DFT results

## amorphous InGaZnO4 with 6.9 OH per nm², Zn atom (bonded to 2 C, and to O of the surface) of intact adsorbed ZnMe2, coverage 0.86 per nm²
r2SCAN ΔSCF on r2SCAN+rVV10 geometries results
remark: its lab check passed, but had no case like this; one small patch, and a learned potential made the glass; the surface is metastable, as it has a lower form; its calibration, in a metal, may not carry over
Zn 2p3/2 XPS peak position on a binding-energy scale zeroed at the adsorbate-free surface's vacuum level and calibrated with one measured line: 1026.50 eV